According to r2SCAN+rVV10, Mg(NH3)2Cl2 (space group Imma, orthorhombic) has an electron density of states mass of 0.42 m_e, an effective density of conduction states at 300 K of 6.7e+18 per cm³, a distance to the next conduction band of 1.66 eV, a hole mass of 1.4 m_e, a hole density of states mass of 1.6 m_e and an effective density of valence states at 300 K of 5.1e+19 per cm³. According to r2SCAN+rVV10, PbAc2Br2 (space group R-3m, rhombohedral) has an electron density of states mass of 1.1 m_e, an effective density of conduction states at 300 K of 3.1e+19 per cm³, a distance to the next conduction band of 1.60 eV, a hole mass of 1.4 m_e, a hole density of states mass of 3.0 m_e and an effective density of valence states at 300 K of 1.3e+20 per cm³. At the r2SCAN level, Rb3Pt2O4 (space group Cmcm, orthorhombic) shows an electron density of states mass of 15 m_e, an effective density of conduction states at 300 K of 1.5e+21 per cm³, a distance to the next conduction band of its spin of 2.39 eV, a hole mass of 6.5 m_e, a hole density of states mass of 6.5 m_e and an effective density of valence states at 300 K of 4.1e+20 per cm³. At the r2SCAN+U level, FrGdMo2O8 (space group P-3m1, trigonal) shows an electron density of states mass of 1.5 m_e, an effective density of conduction states at 300 K of 4.8e+19 per cm³, a distance to the next conduction band of its spin of 0.00 eV, a distance to the conduction bottom of the other spin of 0.14 eV, a hole mass of 7.3 m_e and a hole density of states mass of 11 m_e. According to r2SCAN, CsTmP4O12·6H2O (space group C2/c) has an electron density of states mass of 0.53 m_e, an effective density of conduction states at 300 K of 9.7e+18 per cm³, a distance to the next conduction band of 0.54 eV, a hole mass of 10 m_e, a hole density of states mass of 12 m_e and an effective density of valence states at 300 K of 1.1e+21 per cm³. According to r2SCAN+rVV10, C16H11BrN2O3 (space group P-1) has an electron density of states mass of 9.6 m_e, an effective density of conduction states at 300 K of 7.5e+20 per cm³, a distance to the next conduction band of 0.05 eV, a hole mass of 4.0 m_e, a hole density of states mass of 3.7 m_e and an effective density of valence states at 300 K of 1.8e+20 per cm³. At the r2SCAN+rVV10 level, TlSbCl6 (space group C2/c, monoclinic) shows an electron density of states mass of 9.3 m_e, an effective density of conduction states at 300 K of 7.1e+20 per cm³, a distance to the next conduction band of 0.00 eV, a hole mass of 6.8 m_e, a hole density of states mass of 12 m_e and an effective density of valence states at 300 K of 1e+21 per cm³. According to r2SCAN, Na2Ga2GeO6 (space group C2/m, monoclinic) has an electron density of states mass of 0.36 m_e, an effective density of conduction states at 300 K of 5.4e+18 per cm³, a distance to the next conduction band of 3.73 eV, a hole mass of 3.0 m_e, a hole density of states mass of 4.0 m_e and an effective density of valence states at 300 K of 2e+20 per cm³.